formula & symmetry & theory & result \\
\hline
MnNi3Cu & C2 & r²SCAN & ρλ along the worst axis 12.5 ×10⁻¹⁶ Ω m²; current spin polarization 84 % \\
La$_{4}$Au$_{9}$Al$_{13}$ & P$\bar{6}$m2 & r²SCAN & ρλ along the worst axis 38.2 ×10⁻¹⁶ Ω m² \\